{"compound": "gaseous Mo(OH)4", "system": "name: tetrahydroxomolybdenum", "method": "ωB97M-V without VV10//ωB97X-D3(BJ)", "molecular dipole moment [D]": 2.26}